DFT results

Compound, Space group, Functional, Formation energy [eV/atom]
Ca2PtInN, "P4/mmm, #123", PET-OMat-S (machine-learned potential), -0.6
AgHfPO5, C2/c, TM, -2.4
InAl4Sb5, R3m, PET-OMat-S (machine-learned potential), -0.1
YbNi2Si2, I4/mmm, r2SCAN, -0.8